crystal & space group & case & functional & remark & result & experiment \\
\hline
ordered Hf$_{0.25}$Zr$_{0.75}$N & P4/mmm, no. 123 & - & GGA-PBE & - & density of states within about 0.2 eV of the Fermi energy 0.320 states/eV per atom & - \\
L12 ScAl3 & Pm-3m & - & WC & - & density of states within about 0.2 eV of the Fermi energy 0.314 states/eV per atom; Fermi velocity averaged over the Fermi surface 7.565 10⁵ m/s & - \\
TiS & P-6m2, no. 187 & - & LDA & - & density of states within about 0.2 eV of the Fermi energy 0.194 states/eV per atom; Fermi velocity averaged over the Fermi surface 2.288 10⁵ m/s & - \\
ordered Sn$_{0.5}$Ge$_{0.5}$ & Pmma, no. 51 & - & PBE+SOC & doubtful & density of states within about 0.2 eV of the Fermi energy 0.090 states/eV per atom & - \\
HfZr$_{2}$CN$_{2}$ & P-3m1, no. 164 & - & WC & - & density of states within about 0.2 eV of the Fermi energy 0.284 states/eV per atom & - \\
HfPd2Ga & Fm-3m & - & r²SCAN & - & density of states within about 0.2 eV of the Fermi energy 0.533 states/eV per atom; Fermi velocity averaged over the Fermi surface 4.696 10⁵ m/s & - \\
Ba$_{2}$N & R-3m, no. 166 & (0001) biaxial strain, ε = +2% & optB88-vdW & - & density of states within about 0.2 eV of the Fermi energy 0.559 states/eV per atom; Fermi velocity averaged over the Fermi surface 3.014 10⁵ m/s; strain energy 5.462 meV per atom; ⟨σ$_{∥}$⟩ (tension positive) 1.391 GPa & - \\
CuAl$_{3}$ & I4/mmm, no. 139 & - & GGA-PBEsol & - & density of states within about 0.2 eV of the Fermi energy 0.340 states/eV per atom; Fermi velocity averaged over the Fermi surface 12.63 10⁵ m/s; direction-averaged Drude plasma frequency 10.42 eV; in-plane Drude plasma frequency 10.61 eV; free-carrier plasma energy in the c direction 10.03 eV; directionally averaged resistivity–mean free path product 6.192 10⁻¹⁶ Ω m² & - \\
Cu & Fm-3m, no. 225 & at p = 16 GPa & r²SCAN & - & density of states within about 0.2 eV of the Fermi energy 0.271 states/eV per atom; Fermi velocity averaged over the Fermi surface 11.66 10⁵ m/s; direction-averaged Drude plasma frequency 9.619 eV; directionally averaged resistivity–mean free path product 6.230 10⁻¹⁶ Ω m² & Cu (Fm-3m) at ambient pressure: plasma energy = 9.3 eV (optical constants) \\
CsCl-type MgPd & Pm-3m, no. 221 & (001) biaxial strain, ε = -1% & LDA & - & density of states within about 0.2 eV of the Fermi energy 0.405 states/eV per atom & - \\
L21 ScPd$_{2}$Ga & - & - & rev-vdW-DF2 & - & density of states within about 0.2 eV of the Fermi energy 0.492 states/eV per atom; Fermi velocity averaged over the Fermi surface 6.300 10⁵ m/s & - \\
RuRhAgTi & F-43m, no. 216 & - & GGA-PBE & - & density of states within about 0.2 eV of the Fermi energy 1.302 states/eV per atom; Fermi velocity averaged over the Fermi surface 2.281 10⁵ m/s & - \\
α-Sn & Fd-3m, no. 227 & -3% equibiaxial strain in (001), other strain components zero & r²SCAN & - & density of states within about 0.2 eV of the Fermi energy 0.017 states/eV per atom; strain energy 21.13 meV per atom; ⟨σ$_{∥}$⟩ (tension positive) -3.416 GPa & - \\
IrAgCu2 & I-4m2 & - & AM05 & - & density of states within about 0.2 eV of the Fermi energy 0.694 states/eV per atom; Fermi velocity averaged over the Fermi surface 2.632 10⁵ m/s & - \\
AlTiCN & R3m, no. 160 & - & revTPSS & - & density of states within about 0.2 eV of the Fermi energy 0.063 states/eV per atom & - \\
CsCl-type MgSc & - & - & optB88-vdW & - & density of states within about 0.2 eV of the Fermi energy 1.229 states/eV per atom & - \\